DFT results

When the reaction Ru(dmbd)* → Ru(CH3C(CH)C(CH2)CH3)* + H* on Ru(0001) (dmbd: 2,3-dimethylbutadiene) is calculated with optB88-vdW//rev-vdW-DF2 (remark: this method puts whole depositions too far uphill), the ΔEr (each adsorbed species calculated separately) is -0.03 eV. When cyclo[CH(CH2CH3)CH2CH2CH2CH2]* → cyclo[C(CH2CH3)CH2CH2CH2CH2]* + H* on Rh(111) is calculated with RPBE//rev-vdW-DF2 (remark: not checked against measurements), the ΔEr (each adsorbed species calculated separately) is 0.55 eV. When the surface reaction Al(CH3CH(CH2)CH3)(Cp)(ads) → Al(Cp)(ads) + CH3CH(CH2)CH3(ads) on Al3Sc(111) with Al/Sc termination is calculated with RPBE//rev-vdW-DF2 (remark: this method puts whole depositions too far uphill), the ΔEr (each adsorbed species calculated separately) is -0.31 eV. We ran RPBE//r²SCAN+rVV10 on the reaction GeH2(g) → GeH2* (addition to dangling bonds; the Ge atom bridges the two sites) at the two atoms of one dimer (bare Ge and bare Ge) on Si(001)-(2×1):Cl surface, apart from the reacting sites (2.36 nm² slab cell) (remark: not checked against measurements) and found that its ΔE_rxn from the separated reactants to the product is -1.89 eV. We ran optB88-vdW//r²SCAN+rVV10 on the reaction [C2H3O2]* + Mo(NtBu)2(NMe2)2 → NMe2* + [C2H3O2]Mo(NtBu)2(NMe2) (Mo(NtBu)2(NMe2)2 = bis(tert-butylimido)bis(dimethylamido)molybdenum) at a full inhibitor layer of acetic acid (bound by AcOH + OH* → C2H3O2* + H2O; 3.4 per nm²), less one molecule per cell, on amorphous SiO2 with 4.1 OH/nm² (lateral cell area: 1.45 nm²) (remark: not checked against measurements; one patch of a glass that a learned potential made; the separated products may be too high; the slab has a lower form) and found that its ΔEr for non-interacting reactants going to non-interacting products is -0.02 eV. We ran RPBE//rev-vdW-DF2 on loss of one H atom from adsorbed Ti(CH3)2 to the surface, forming Ti(CH2)(CH3)* and H*, on Si-terminated TiSi2 (C54) (111) (remark: this method puts whole depositions too far uphill) and found that its ΔEr (each adsorbed species calculated separately) is 0.24 eV. We ran r²SCAN+rVV10//rev-vdW-DF2 on the surface reaction CO2(a) → CO(a) + O(a) on Mo(110) at a pre-existing CO coverage of 7.1 nm⁻² (simulation cell of 1.12 nm² in the surface plane) (remark: not checked against measurements) and found that its ΔEr (each adsorbed species calculated separately) is -1.66 eV. When the reaction Si-F + HBr → Si-Br + HF of one molecule with one Si-F bond in fluorosilicate glass (SiOF) with 7% F (modelled as Si36F8O68) (at one 1.57 Å bond picked as typical, with the attacked Si bonded to 1 F and 3 O, and the leaving F to 1 Si) is calculated with r²SCAN+rVV10 (remark: this method missed its lab check on reaction energies; the glass is a bond-switching model), the energy change on reaction (starting from the free gas and the empty glass, by-product lost to the gas phase, negative if energetically favoured) is 0.78 eV. We ran r²SCAN+rVV10//rev-vdW-DF2 on the elementary step HCOO* + * → CO2* + H* on W(110) (remark: not checked against measurements) and found that its ΔEr (each adsorbed species calculated separately) is -0.25 eV. When the reaction O-H* + benzaldehyde → O-(benzaldehyde·H)* on amorphous Al2O3 with 7.2 OH/nm² (lateral cell area: 1.11 nm²) is calculated with rev-vdW-DF2//r²SCAN+rVV10 (remark: not checked against measurements; one patch of a glass that a learned potential made; other bonds change too; the path is probably at a poor site; the slab has a lower form), the ΔEr for forming the adsorbed products from the non-interacting reactants, with the surface annealed is -0.79 eV. When the reaction NiCp(NO)* → Ni(cyclo[CCHCHCHCH])(NO)* + H* on Ni(111) is calculated with RPBE//rev-vdW-DF2 (remark: this method puts whole depositions too far uphill; a ligand is bound by another atom than usual), the ΔEr (each adsorbed species calculated separately) is 0.21 eV. We ran HSE06-D3(BJ)//r²SCAN+rVV10 on the reaction Si-H* + HfCl4 → Si-HfCl3* + HCl on β-Si3N4(0001) with 6.0 Si-H and 6.0 NH per nm² (1.50 nm² cell) (remark: not checked against measurements) and found that its reaction energy to the adsorbed products, relative to the separated reactants is 1.08 eV, its ΔEr for non-interacting reactants going to non-interacting products is 1.30 eV and its gaseous product desorption energy is 0.22 eV. When the surface step BHOC(CH3)(CHC(CH3)(O))* → BOC(CH3)(CHC(CH3)(O))* + H* on the Co(0001) surface is calculated with rev-vdW-DF2 (remark: not checked against measurements), the ΔEr (each adsorbed species calculated separately) is 0.05 eV. When the etch step *HfCl3 + *O + HF(g) + H2O(g) → *HfCl3-F + *O-H + H2O(g) (HF splitting its H-F bond over HfCl3 and O, with H2O as the proton's relay) on chlorinated monoclinic HfO2(-111) at 2.3 terminal plus 6.9 bridging Cl per nm² (lateral cell area of 1.31 nm²) is calculated with RPBE//r²SCAN+rVV10 (remark: not checked against measurements; includes the strain of a crowded layer), the energy change of reaction, separated reactants to products after desorption is 0.97 eV and the reaction energy from the separated reactants to the separated products, at the best site found is 0.43 eV. We ran r²SCAN on r²SCAN+rVV10 geometries on the reaction Si-O + H2 → Si-H + H-O of one molecule with one Si-O bond in HfSiO4 in non-crystalline form (site selected as typical, Si–O distance 1.62 Å, first shell of 4 O for the attacked Si and 2 Si for the leaving O, Si–O–Si = 133°) (remark: the same calculation in r2SCAN+rVV10 missed its lab check on reaction energies; a learned potential made the glass; other bonds change too; the search is unsure in glasses with a metal) and found that its overall reaction energy from the free gas molecule and guest-free glass to the product (negative if downhill) is 1.43 eV. When CH3C(CH)CH2* → CH3C(C)CH2* + H* on the Al-terminated RuAl(100) surface is calculated with r²SCAN+rVV10//rev-vdW-DF2 (remark: not checked against measurements), the ΔEr (each adsorbed species calculated separately) is 0.59 eV. We ran RPBE//rev-vdW-DF2 on the elementary step SiH3N(C(CH3)(NCH3))(CH3)* → SiH2N(C(CH3)(NCH3))(CH3)* + H* on CsCl-structured RuSi(110) with mixed Ru/Si termination (remark: not checked against measurements) and found that its ΔEr (each adsorbed species calculated separately) is -0.20 eV. When the reaction NH3* → NH2* + H* on Mo/N-terminated β-Mo2N(001) is calculated with RPBE//rev-vdW-DF2 (remark: not checked against measurements; the program warned about an electronic state), the ΔEr (each adsorbed species calculated separately) is -0.05 eV. We ran rev-vdW-DF2 on C2H2* dissociation to CHC* and H* on NiSi(010) with mixed Ni/Si termination (indexed with b < a < c) (remark: not checked against measurements) and found that its ΔEr (each adsorbed species calculated separately) is 0.63 eV. When the reaction Ga (adatom) + Ge (top layer) → Ga (top layer) + Ge (adatom) (an adatom's exchange into the top layer) on otherwise bare Si(001)-2×1 surface with a full top layer of Ge atoms (2.36 nm² slab cell) is calculated with r²SCAN+rVV10 (remark: not checked against measurements), the energy of reaction is 0.27 eV. We ran ωB97M-V//r²SCAN+rVV10 on the reaction O-H* + MoO2Cl2 → O-MoO2Cl* + HCl at a full inhibitor layer of butanethiol (bound by BuSH + OH* → C4H9S* + H2O; 2.7 per nm²) on amorphous TiO2 with 4.1 OH/nm² (lateral cell area: 1.46 nm²) (remark: not checked against measurements; one patch of a glass that a learned potential made; other bonds change too; the separated products may be too high) and found that its ΔEr for non-interacting reactants going to non-interacting products is -0.36 eV. We ran rev-vdW-DF2//r²SCAN+rVV10 on the reaction C2H2(g) → C2H2* (addition to dangling bonds; one C atom bonds to each site) at two neighbouring top atoms (bare Si and bare Si) on otherwise H-covered 4H-SiC(0001) (0.98 nm² cell) (remark: not checked against measurements; its electronic state is in doubt) and found that its ΔE_rxn from the separated reactants to the product is -4.31 eV. When the reaction GeH2(g) → GeH2* (addition to dangling bonds; the Ge atom bridges the two sites) at two neighbouring rebonded atoms at a step's foot (bare Si and bare Si) on otherwise H-passivated Si(001)-2×1 surface with rebonded SB steps (4.73 nm² slab cell) is calculated with HSE06-D3(BJ)//r²SCAN+rVV10 (remark: not checked against measurements), the ΔE_rxn from the separated reactants to the product is -3.54 eV. We ran r²SCAN+rVV10//rev-vdW-DF2 on the elementary step CH2CCH2* + * → CH2CCH* + H* on Cu(111) (remark: not checked against measurements) and found that its ΔEr (each adsorbed species calculated separately) is -0.02 eV. When cyclo[CH2CH2CH2CH2CH2]* → cyclo[CH2CH2CH2CH2CH]* + H* on Al/Ni-terminated NiAl(110) is calculated with rev-vdW-DF2 (remark: not checked against measurements), the ΔEr (each adsorbed species calculated separately) is 0.67 eV. When H* + TaCl2* → HCl* + TaCl* on Al-terminated Al3Ta(110) is calculated with RPBE//rev-vdW-DF2 (remark: this method puts whole depositions too far uphill), the ΔEr (each adsorbed species calculated separately) is 1.39 eV.